With r2SCAN, we obtain for Sc2AlGa3N6 (space group P2/m) an average volume per atom of 10 Å³/atom.